Computed values

gaseous Si(SiCl3)Cl2⁺, singlet, cation of: dichloro(trichlorosilyl)silicon
functional: ωB97X-D3(BJ)
q_Hirshfeld(central Si): 0.48 e
Hirshfeld charge on the trichlorosilyl ligand: 0.35 e
Hirshfeld charge q per single-atom Cl ligand on the central Si: 0.09 e

amorphous HfO2 with 6.7 OH per nm², reaction [C6H6N]* + MoO2Cl2 → Cl* + [C6H6N]MoO2Cl at a full inhibitor layer of aniline (bound by aniline + OH* → C6H6N* + H2O; 4.2 per nm²), less one molecule per cell,, 1.19 nm² cell
functional: HSE06-D3(BJ)//r2SCAN+rVV10
remark: not checked against measurements; in the adsorbed product the ligand only bridges to the surface; one patch of a glass that a learned potential made
adsorbed-product state energy with respect to the isolated reactants: -0.42 eV

Ru(0001) with adsorbed CHNC
functional: rev-vdW-DF2
Bader charge on the adsorbate (net): -0.84 e
ΔΦ_ads at an area of 1.02 nm² per adsorbate: 0.01 eV
highest unscaled harmonic adsorbate frequency ω_max: 2947 1/cm

Mg in place of Ti paired with a vacancy of O at the head-to-tail 90° domain wall on (101) in tetragonal PbTiO3, charge 0, defect at (0.5, 0.5, 0.5) and (0.5, 0.5, 0) of the non-polar parent's cell, one defect per 89 Å² of wall
functional: r2SCAN+rVV10
remark: not checked against measurements; a lower bound
overall energy barrier for the domain wall to pass the defect, easier direction: 0.368 eV
largest overall uphill energy for the domain wall to get past the defect, harder of the two directions: 0.478 eV
total barrier to moving the same area of domain wall with no defect present: 0.043 eV

amorphous InGaZnO4, O atom (bonded to 2 In, 1 Ga and 1 Zn; 2.77 Å from the defect) at an O vacancy holding one H (charge +1; as H on metal; the missing O was bonded to 1 In, 1 Ga and 1 Zn; nearest metals In at 1.9 Å, Ga at 2.3 Å, Zn at 2.4 Å, In at 2.8 Å and In at 3.4 Å)
functional: r2SCAN
remark: such values missed their lab check; a learned potential made the glass
¹⁷O quadrupolar coupling constant C_Q: -2.87 MHz
quadrupole asymmetry parameter η: 0.73

amorphous In-Zn oxide (In:Zn = 1:1), 36 In atoms, defect-free, quenched sample 2
functional: HSE06 on r2SCAN geometries
remark: such values missed their lab check, which had only other elements; a learned potential made the glass
overall mean magnitude of the ¹¹⁵In NMR quadrupolar coupling C_Q: 216 MHz
mean abs(C_Q) of ¹¹⁵In (17 sites, In–O CN = 5): 229 MHz
mean abs(C_Q) of ¹¹⁵In (17 sites, In–O CN = 6): 196 MHz

amorphous oxide with a metal composition of In:Ga:Zn = 3:1:2, In atom (bonded to 6 O; 3.73 Å from the defect) at interstitial H (charge -1; as H on metal; nearest metals Zn at 1.6 Å, Zn at 1.7 Å, Ga at 3.1 Å, In at 3.3 Å and In at 3.3 Å)
functional: r2SCAN
remark: not checked against measurements; a learned potential made the glass; usually not the lowest form at this charge; without the cell's charged background, about 0.2 eV higher per unit of positive charge; with the core hole its sign may differ
initial-state In 1s core-level shift (CLS) from the mean In binding energy in the defect-free film: -0.50 eV
In 1s binding energy shift in the initial-state approximation, relative to the same atom without the defect: 0.06 eV

reaction 5/9 Al3Sc(s) + Al(CH3)2Cl(g) → 2/3 Al4C3(s) + 1/3 ScCl3(s) + 2/9 ScH2(s) + 25/9 H2(g)
functional: r2SCAN+rVV10//rev-vdW-DF2
remark: this method missed its lab check, putting depositions too far uphill
ΔEel for the reaction: -0.77 eV
ΔG at 200 °C with each gas at 1 bar: -1.71 eV
ΔG at 300 °C with each gas at 1 bar: -1.79 eV
ΔG at 400 °C with each gas at 1 bar: -1.89 eV